Simulation summary

cubic tungsten trioxide (WO3) (Pm-3m); PBEsol; total-energy difference E − E_P21/c: 23.30 meV per atom
SnSe2 (P63/mmc); r2SCAN+rVV10 (remark: doubtful: it includes the strain energy of another functional's geometry); total-energy difference E − E_P21/c: 178.7 meV per atom
orthorhombic Cs2HfO3 (Cmce); MACE-MPA-0 (machine-learned potential); total-energy difference E − E_P21/c: -24.02 meV per atom
rhombohedral La2ZnPtO6 (R-3); MACE-MPA-0 (machine-learned potential); total-energy difference E − E_P21/c: 20.55 meV per atom